First-principles data

With r²SCAN+SOC, we obtain for Sn-site Sb (SbSn) (next to 2 Ge and 2 Sn) in Sn2GeSi [I2_12_12_1] (1 in 16) (remark: doubtful: it includes the strain energy of another functional's geometry) a ΔE_sub of 0.40 eV. With PBEsol+DMFT, we obtain for MoIr(110) surface [P4/mmm] (3.9 Å film) a largest long-lived d-shell local moment in the paramagnetic state of 0.130 μ_B, a largest instantaneous d-electron local moment of 1.786 μ_B and a quasiparticle mass enhancement of 1.075. Calculations on Zr4TiC5 [I4/mmm] with r²SCAN+SOC yield an enthalpy of formation of -1.01 eV atom⁻¹. With r2SCAN, we obtain for FePd2Ni6(010) surface [C2/m] (5.3 Å film) a surface energy of 2.31 J/m2. With SevenNet-0 (machine-learned potential), we obtain for MgCu2Zn3O6 [P31m] a bulk modulus of 128 GPa. With SOGGA, we obtain for a neutral La interstitial in La4PdNi [P4/mcc] (24-atom cell) an electronic DOS in a window of about ±0.4 eV centered on the Fermi energy of 1.121 states/eV per atom. Calculations on Al substituting for Ti in CaTi2O4 [Cmcm] (1 in 12) with r²SCAN+SOC yield an electronic DOS in a window of about ±0.4 eV centered on the Fermi energy of 0.384 states/eV per atom. Calculations on O-site H (HO) (6-fold site) in SrCu2O3 [Pmmn] (1 in 24) with MACE-MPA-0 (machine-learned potential) yield a ΔE_sub of 2.40 eV. Calculations on Hf2ZrO(100) surface [Pnna] (8.3 Å film) with PBEsol yield an electronic DOS in a window of about ±0.2 eV centered on the Fermi energy of 0.987 states/eV per atom. Calculations on SrZrCu10 [Pmmm] with optB88-vdW yield an electronic DOS in a window of about ±0.4 eV centered on the Fermi energy of 0.547 states/eV per atom. Calculations on Ta2Ti3C5 [Immm] with r2SCAN yield an enthalpy of formation of -0.99 eV atom⁻¹. With PET-OMat-S (machine-learned potential), we obtain for Ag2Al2SeS3 [C2] a bulk modulus of 60 GPa. With HSE06, we obtain for TaAu(110) surface [P4/mmm] (12.2 Å film) a calculated electronic band gap of 0.00 eV. Calculations on CaPd12Sn3 [P4/mmm] with r2SCAN yield an electronic DOS in a window of about ±0.4 eV centered on the Fermi energy of 0.495 states/eV per atom. With r²SCAN+rVV10, we obtain for a two-dimensional (2D) nanosheet of AuTlBr4 [C2/m] (1 layer) an electron affinity χ of 5.63 eV. Calculations on CrTiZrN3 [I4mm] with HSE12 yield a magnetic moment per atom of 0.48 μ_B/atom. With MACE-MPA-0 (machine-learned potential), we obtain for MoNi2 [I4/mmm] a second-order elastic constant C44 of 116.3 GPa, a VRH Poisson's ratio of 0.356, an aggregate compressional wave velocity VP of 5.369 km/s, a polycrystalline shear wave velocity of 2.537 km/s and a θD^el of 366.5 K. Calculations on a (10-10)-oriented slab of Cu7Zn2 (about 12 Å thick, with Ag for the outermost Cu) with PBEsol yield a work function of 4.78 eV. With optB88-vdW, we obtain for Sr2SbSnP(010) surface [P2_1/m] (4.4 Å film) a calculated electronic band gap of 0.63 eV. With HSE06, we obtain for Sb-site Ge (GeSb) (next to 4 In) in In3AlAs2Sb2 [Pmm2] (1 in 8) a calculated largest energy gap near the Fermi level of 0.309 eV and a calculated occupied-unoccupied gap of 0.000 eV. Calculations on Ga-site Hg (HgGa) in In3GaSe4 [Pmm2] (1 in 4) with B3LYP (remark: doubtful) yield a total spin moment ms of the cell of 0.500 μ_B and a max. atomic spin moment ms of 0.047 μ_B. With PBEsol, we obtain for Ag4Ga4TeSSe6 [P1] an enthalpy of formation of -0.30 eV atom⁻¹. With PBEsol, we obtain for Co2ZnAl3(101) surface [P4/mmm] (5.5 Å film) an electronic DOS in a window of about ±0.2 eV centered on the Fermi energy of 0.696 states/eV per atom, a spin polarization ratio near the Fermi energy of -20.65 % and a max. atomic spin moment ms of 0.631 μ_B. With r2SCAN, we obtain for Te-site Bi (BiTe) in Ag2HgGeS3Te [Cm] (1 in 4) a ΔE_sub of 0.93 eV.